Simulation summary

GGA-PBE predicts that ordered Bi₂NbTe₂.₅Se₀.₅ (P3m1, no. 156) has a density of states within about 0.4 eV of the Fermi energy of 0.596 states/eV per atom.